DFT results

We ran a mean-field microkinetic model on rev-vdW-DF2 (worse than guessing on published processes) on thermal ALD of IrAl on Al/Ir-terminated IrAl(110) from IrCp(CO)2, then Al(CH3CH(CH2)CH3)3 (doses: 10 Pa for 2 s then 100 Pa for 10 s, with 5 s purges) (remark: this model missed its lab check; the model has no sink for the precursor's carbon, so any that stays limits growth; no growth of IrAl, with solid C favoured; that may be false, as this functional puts deposition too far uphill; not yet steady) and found that its net Al loading per cycle at T = 100 °C is 0.00 atoms/nm², its net Ir loading per cycle at T = 100 °C is 0.014 atoms/nm², its net Al loading per cycle at T = 300 °C is 0.00 atoms/nm² and its net Ir loading per cycle at T = 300 °C is 0.00 atoms/nm².
When thermal atomic layer deposition of Al3Ti from Ti(CH3)Cl3, followed by Al(CH3)2Cl and then H2, on the Al-terminated Al3Ti(110) surface (doses: 10 Pa for 2 s then 100 Pa for 10 s then 100 Pa for 10 s, with 5 s purges) is calculated with a mean-field microkinetic model on r²SCAN+rVV10//rev-vdW-DF2 (worse than guessing on published processes) (remark: this model missed its lab check; the model has no sink for the precursor's carbon, so any that stays limits growth; saturation is unsure, as dense layers rebuild the surface; growth, with solid TiC favoured; the amount may depend on the film's assumed reach; the co-reactant alone keeps depositing its own metal), the net Al loading per cycle at T = 300 °C is 13 atoms/nm² and the net Ti loading per cycle at T = 300 °C is 4.2 atoms/nm².
When thermal ALD of CoAl on Al/Co-terminated CoAl(110) from Co(acac)3, then Al(CH3CH(CH2)CH3)3 (doses: 10 Pa for 2 s then 100 Pa for 10 s, with 5 s purges, acac: acetylacetonate) is calculated with a mean-field microkinetic model on r²SCAN+rVV10//rev-vdW-DF2 (worse than guessing on published processes) (remark: this model missed its lab check; the model has no sink for the precursor's carbon, so any that stays limits growth; the slab's lower magnetic state isn't used; no growth of CoAl, with solid C favoured; that may be false, as this functional puts deposition too far uphill), the net Al loading per cycle at T = 100 °C is 0.00 atoms/nm² and the net Co loading per cycle at T = 100 °C is 0.00 atoms/nm².
We ran a mean-field microkinetic model on optB88-vdW//rev-vdW-DF2 (worse than guessing on published processes) on thermal ALD of TiAl on Al-terminated γ-TiAl(110) from Ti(CH3CH(CH3)O)4, then Al(C2H5)3 (doses: 10 Pa for 2 s then 100 Pa for 10 s, with 5 s purges) (remark: this model missed its lab check; the model has no sink for the precursor's carbon, so any that stays limits growth; saturation is unsure, as dense layers rebuild the surface; no growth of TiAl, with solid Al2O3 favoured; that may be false, as this functional puts deposition too far uphill; the co-reactant alone keeps depositing its own metal; not yet steady) and found that its net Al loading per cycle at T = 400 °C is 0.16 atoms/nm² and its net Ti loading per cycle at T = 400 °C is 0.00 atoms/nm².
When thermal ALD of RuAl on Al-terminated RuAl(100) from Ru(C6H6)(chd), then Al(CH3)3, then H2 (doses: 10 Pa for 2 s then 100 Pa for 10 s then 100 Pa for 10 s, with 5 s purges, chd: 1,3-cyclohexadiene) is calculated with a mean-field microkinetic model on RPBE//rev-vdW-DF2 (worse than guessing on published processes) (remark: this model missed its lab check; growth from the precursor alone may be false; the model has no sink for the precursor's carbon, so any that stays limits growth; no growth of RuAl; that may be false, as this functional puts deposition too far uphill; the co-reactant alone keeps depositing its own metal; not yet steady), the net Al loading per cycle at T = 400 °C is 0.12 atoms/nm² and the net Ru loading per cycle at T = 400 °C is 0.00 atoms/nm².
We ran a mean-field microkinetic model on optB88-vdW//rev-vdW-DF2 (worse than guessing on published processes) on thermal ALD of Al3Ta on Al-terminated Al3Ta(110) from Ta((CH3)3CN)(N(CH3)2)3, then AlI3, then H2 (doses: 10 Pa for 2 s then 100 Pa for 10 s then 100 Pa for 10 s, with 5 s purges) (remark: this model missed its lab check; growth from the precursor alone may be false; the model has no sink for the precursor's carbon, so any that stays limits growth; some by-products' volatility is assumed; saturation is unsure, as dense layers rebuild the surface; no growth of Al3Ta, with solid AlN favoured; that may be false, as this functional puts deposition too far uphill; not yet steady) and found that its net Al loading per cycle at T = 200 °C is -0.029 atoms/nm² and its net Ta loading per cycle at T = 200 °C is 0.00 atoms/nm².